DFT results

| Compound | Space group | System | Functional | Remark | Mean phonon-defect scattering rate (2 THz) [ns⁻¹] | Mean phonon-defect scattering rate (3 THz) [ns⁻¹] | Mean phonon-defect scattering rate (4 THz) [ns⁻¹] | Mean phonon-defect scattering rate (6 THz) [ns⁻¹] | Mean phonon-defect scattering rate (8 THz) [ns⁻¹] | Mean phonon-defect scattering rate (12 THz) [ns⁻¹] |
|---|---|---|---|---|---|---|---|---|---|---|
| 3C-carborundum | No. 216 | cobalt dopant on a silicon site, +1 charge state, 1 × 10²⁰ defects per cm³, excluding phonon scattering by free carriers | r2SCAN + T-matrix and Boltzmann transport | this method missed its lab check on dopants that give free carriers; the defect's scattering is probably a little low | 0.14 | 0.80 | 3.5 | 88 | 120 | 73 |